Simulation summary

crystal	space group	functional	result
C8H6BrNS	P212121, #19	r2SCAN+rVV10	electron mass (along a) 8.0 m_e; electron mass (along c) 11 m_e; electron mass (along b) 30 m_e
C15H13ClN2S	P-1	r2SCAN+rVV10	electron mass (at 19° from [11−1]) 2.0 m_e; electron mass (at 7° from [1−11]) 4.7 m_e; electron mass (at 19° from b) 8.6 m_e
BaIn2P2	P2/m, #10	r2SCAN+rVV10	electron mass (along b) 0.21 m_e; electron mass (at 13° from the normal to the bc plane) 0.27 m_e; electron mass (at 13° from c) 0.41 m_e
C24H30Cd2N2O10	P-1, #2	r2SCAN+rVV10	electron mass (at 6° from a) 2.2 m_e; electron mass (at 13° from c) 4.6 m_e
ZnInAsTe	R3m	r2SCAN+rVV10	electron mass (in the ab plane) 0.058 m_e; electron mass (along c) 0.075 m_e
CsCl2F	P4/mmm	r2SCAN+rVV10	electron mass (in the ab plane) 5.4 m_e; electron mass (along c) 0.20 m_e
GaTaO4	C2/m	DFT (r2SCAN)	electron mass (along b) 0.74 m_e; electron mass (at 25° from [101]) 3.3 m_e
Rb2B2S7	C2/c, #15	r2SCAN+rVV10	electron mass (at 14° from the normal to the bc plane) 0.40 m_e; electron mass (at 14° from c) 5.5 m_e; electron mass (along b) 13 m_e
Li3Pm2ErSe6	C2/m	DFT (r2SCAN)	electron mass (along b) 0.42 m_e; electron mass (along a) 0.42 m_e; electron mass (normal to the ab plane) 0.53 m_e
Ba3Ta6Si4O26	P-62m, #189	DFT (r2SCAN)	electron mass (in the ab plane) 23 m_e; electron mass (along c) 0.41 m_e
C7H5O2Cl	P21, #4	r2SCAN+rVV10	electron mass (along a) 3.2 m_e; electron mass (along b) 3.6 m_e
CaAg2TiS4	I-42m, #121	DFT (r2SCAN)	electron mass (in the ab plane) 1.5 m_e; electron mass (along c) 0.69 m_e
NaMnMoF6	P-31c, #163	r2SCAN+U	electron mass (in the ab plane) 0.57 m_e; electron mass (along c) 0.62 m_e
Fr3MnCl5	I4/mcm, #140	r2SCAN+U+rVV10	electron mass (in the ab plane) 0.38 m_e; electron mass (along c) 0.35 m_e
Rb2SeBr2Cl4	I4/mmm, #139	r2SCAN+rVV10	electron mass (in the ab plane) 0.58 m_e; electron mass (along c) 0.36 m_e
BaAs2F8	C2/m, #12	r2SCAN+rVV10	electron mass (along b) 1.0 m_e; electron mass (at 4° from c) 1.9 m_e; electron mass (at 4° from the normal to the bc plane) 6.5 m_e